DFT results

Crystal & Space group & Case & Method & Remark & Energy of formation [eV] \\
\hline
Ga5BAs6 & Pmm2 & neutral Ga vacancy (site 2 of 3), 24-atom cell, from the pure elements & PBEsol & - & 2.86 \\
hawleyite (CdS) & - & neutral Cd self-interstitial, 32-atom cell, Cd-rich growth conditions & PBE+D3(BJ) & doubtful: it includes the strain energy of another functional's geometry & 2.22 \\
GaAl$_{5}$Sb$_{6}$ & P3m1, No. 156 & neutral vacancy on the Sb sublattice (site 4 of 6), 48-atom cell, chemical potentials of the pure elements & PET-OMat-S+D3(BJ) (machine-learned potential) & - & 2.80 \\
GeIn$_{2}$Te$_{4}$ & - & neutral Te on the In site in a sheet, 28-atom cell, chemical potentials of the pure elements & PET-MAD-S 1.6 (machine-learned potential) & doubtful: the cell's symmetry or starting geometry may have kept it from a lower structure & 1.28 \\
NbTiS$_{4}$ & P-6m2, No. 187 & neutral Nb on the Ti site, 24-atom cell, chemical potentials of the pure elements & r²SCAN+D3(BJ) & doubtful: the cells may differ in a second way, such as a distortion that only some of them made, so their differences needn't come from the stated change & 0.65 \\
rock-salt RbI & Fm-3m & neutral I vacancy, 32-atom cell, I-rich & PBE+D3(BJ) & doubtful: it includes the strain energy of another functional's geometry & 4.18 \\
NaCdP & P6$_{3}$mc, No. 186 & neutral P self-interstitial, 24-atom cell, chemical potentials of the pure elements & LAK & doubtful: it includes the strain energy of another functional's geometry & 1.22 \\
B2 RuGa & Pm-3m & neutral Ru vacancy, 32-atom cell, Ru-rich & r²SCAN & - & 0.62 \\
NiGa2S4 & - & neutral S vacancy (3-fold site) in a sheet, 28-atom cell, from the pure elements & SevenNet-0 (machine-learned potential) & - & 1.79 \\
Al$_{2}$Cu & P-3m1, No. 164 & neutral Cu self-interstitial, 27-atom cell, Cu-rich growth conditions & PBE & - & 1.51 \\
SnBiSbTe$_{4}$ & C2/m, No. 12 & neutral Te on the Sn site, 42-atom cell, chemical potentials of the pure elements & PET-OMat-S (machine-learned potential) & doubtful: it includes the strain energy of another functional's geometry & 1.19 \\
GaS & - & neutral vacancy on the S sublattice in a sheet, 36-atom cell, S-rich growth conditions & PBEsol & - & 2.81 \\
YPtCu$_{4}$ & F-43m, No. 216 & neutral vacancy on the Y sublattice, 24-atom cell, chemical potentials of the pure elements & PET-OMat-S (machine-learned potential) & - & 3.78 \\
Re2MoO9 & Cmmm & neutral Re vacancy, 24-atom cell, from the pure elements & PBEsol & doubtful & 11.41 \\
WN & P6$_{3}$/mmc, No. 194 & neutral vacancy on the N sublattice, 32-atom cell, N-rich growth conditions & PBEsol & - & 1.35 \\
ordered Sc$_{0.5}$Al$_{0.5}$N & P3m1, No. 156 & neutral vacancy on the Sc sublattice (site 4 of 4), 48-atom cell, chemical potentials of the pure elements & PET-OMat-S+D3(BJ) (machine-learned potential) & - & 10.01 \\
ZrMoS$_{4}$ & Pmma, No. 51 & neutral vacancy on the S sublattice (next to 1 Mo and 2 Zr), 24-atom cell, chemical potentials of the pure elements & rSCAN & doubtful: it includes the strain energy of another functional's geometry & 2.03 \\
ordered Sn$_{1.5}$Ge$_{1.5}$N$_{4}$ & P-6, No. 174 & neutral interstitial H atom, 28-atom cell, chemical potentials of the pure elements & PBE & - & 2.30 \\
Hf$_{3}$ZrS$_{5}$Se$_{3}$ & Cm, No. 8 & neutral Zr on the Hf site (next to 5 S and 1 Se), 24-atom cell, chemical potentials of the pure elements & SevenNet-l3i5+D3(BJ) (machine-learned potential) & - & 0.20 \\
Ge$_{2}$Si & I-4m2, No. 119 & neutral vacancy on the Ge sublattice (next to 4 Si), 30-atom cell, Si-rich growth conditions & PBE & - & 3.49 \\
Si$_{2}$Ge$_{5}$C & P3m1, No. 156 & neutral C on the Si site (next to 4 Ge), 32-atom cell, chemical potentials of the pure elements & PET-MAD-S 1.6 (machine-learned potential) & - & 1.83 \\
Li$_{2}$SiO$_{3}$ & Cmc2$_{1}$, No. 36 & neutral O self-interstitial, 48-atom cell, chemical potentials of the pure elements & SevenNet-0 (machine-learned potential) & - & 1.88 \\
La$_{3}$AgSiS$_{7}$ & P6$_{3}$, No. 173 & neutral interstitial Ar atom, 24-atom cell, chemical potentials of the pure elements & r²SCAN+rVV10 & doubtful: it includes the strain energy of another functional's geometry & 2.83 \\
chalcopyrite MgGeP$_{2}$ & - & neutral vacancy on the P sublattice, 32-atom cell, chemical potentials of the pure elements & PBEsol & doubtful: it includes the strain energy of another functional's geometry & 2.13 \\
Ti5C2N3 & R-3m & neutral O interstitial, 40-atom cell, from the pure elements & MACE-MPA-0 (machine-learned potential) & - & 1.62 \\
WSiC2 & P63mc & neutral H interstitial, 32-atom cell, from the pure elements & LAK & doubtful: it includes the strain energy of another functional's geometry & -0.13 \\
Ge5SiN8 & Pm & neutral N vacancy (site 1 of 8), 28-atom cell, from the pure elements & PBE & - & 2.31 \\
BaSr2Ti3O9 & P4/mmm & neutral Ba-on-Sr antisite, 30-atom cell, from the pure elements & PBEsol & doubtful & 0.34 \\
ordered Hg$_{0.5}$Zn$_{0.5}$Se & R3m, No. 160 & neutral vacancy on the Zn sublattice, 28-atom cell, chemical potentials of the pure elements & PBEsol & - & 2.64 \\
Mg2GeSiO6 & R3 & neutral O vacancy (site 2 of 2), 40-atom cell, from the pure elements & PBEsol & - & 5.92 \\
ordered Sn$_{0.5}$Ge$_{0.5}$ & P-3m1, No. 164 & neutral vacancy on the Sn sublattice (next to 4 Ge), 32-atom cell, Ge-rich growth conditions & r²SCAN & - & 2.73 \\
Ge2CO2 & I-4m2 & neutral O vacancy, 25-atom cell, from the pure elements & PBE+D3(BJ) & - & 3.46 \\